Simulation summary

Q: What does PET-MAD-S 1.6 (machine-learned potential) give for RbCsZn2AsP [C2/m]?
A: The formation energy is -0.57 eV per atom.

Task: estimate the DFT-PBEsol result for Nb$_2$YGe$_2$ [I4/mmm] (fixed YV$_2$Ge$_2$ cell) (remark: without LO-TO splitting).
Answer: highest optical phonon frequency at Γ 358 1/cm

Q: What does rev-vdW-DF2 give for ordered ZrAgAl$_{0.5}$Ga$_{0.5}$ [P$\bar{6}$m2]?
A: The calculated energy gap is 0.00 eV.

Task: estimate the SevenNet-0+D3(BJ) (machine-learned potential) result for YLaO$_2$ [R$\bar{3}$m] (remark: without LO-TO splitting).
Answer: highest optical phonon frequency at Γ 583 1/cm

Q: What does r2SCAN-L give for Pt$_5$W [P2/m]?
A: The DOS near E$_F$ (about ±0.4 eV) is 0.880 states/eV per atom.

Q: What does hybrid DFT (HSE06) give for VGaBa$_2$O$_6$ [Fm$\bar{3}$m] (fixed Ba$_2$GaTaO$_6$ cell)?
A: The calculated energy gap is 2.71 eV.

Q: What does DFT (r2SCAN) give for Co$_2$WVSb$_2$ [P$\bar{4}$m2]?
A: The a-axis length is 4.154 Å, the lattice parameter c is 5.846 Å, the D$_{calc}$ is 9.815 g/cm3 and the average nearest-neighbor distance is 2.516 Å.

Q: What does DFT-PBEsol give for stannic sulfide (SnS$_2$) [Fd$\bar{3}$m] ([001]–[110] shear strain: +5.4%)?
A: The lowest optical phonon frequency at Γ (imaginary shown as negative) is 54.16 1/cm.